Q: What does r2SCAN meta-GGA give for YCuGe (P63/mmc, #194)?
A: The volume per atom is 19.1 Å³ per atom.